Simulation summary

1. bare monoclinic HfO2(-111), surface Hf atom (bonded to 6 O, and to I of the adsorbate; 1.3 Å below the adsorbate-free surface's top heavy atom; one of 4 alike) beside reacted SiI4 (split into I3Si (on Hf and O) and I (on Hf)), coverage 0.76 per nm²: r2SCAN ΔSCF on r2SCAN+rVV10 geometries (remark: its lab check passed, but had no case like this; other products may be lower; less sure for a transition metal in a compound) Hf 4f7/2 core-level shift with respect to the substrate line -0.07 eV, initial-state Hf 4f7/2 chemical shift referenced to the substrate signal 0.02 eV, screening component of the substrate-referenced hafnium 4f7/2 binding-energy shift -0.09 eV